Computed values

| Crystal | Symmetry | Method | Result |
|---|---|---|---|
| KNaRb2Se2 | P4mm | TASK | calculated band gap 3.96 eV |
| ScMn2Si2 | I4/mmm | MVS | magnetization M 0.96 μB/atom |